Computed values

Crystal & Symmetry & Theory & Result \\
\hline
monoclinic PtRhZn & Pm, #6 & r2SCAN & reflectance (450 nm) 59 %; reflectance (550 nm) 65 %; reflectance (633 nm) 70 %; reflectance (650 nm) 71 % \\
monoclinic ordered SrSn0.5Ge0.5Se2 & P2/m, #10 & r²SCAN+rVV10 & electron mass (along b) 0.20 m_e; electron mass (along a) 0.21 m_e; electron mass (normal to the ab plane) 0.95 m_e \\